Simulation summary

We ran PBEsol on the band of the symmetric N-H stretch of weakly hydrogen-bonded NH2 bonded to Si (9 modes per cell) on β-Si3N4(0001) with NH2 and NH coverages of 6.0 and 6.0 nm⁻² (computational cell 1.5 nm² in area) (remark: not checked against measurements; rough, from few k-points) and found that its infrared intensity (per cell, summed over both in-plane directions) is 2000 km/mol.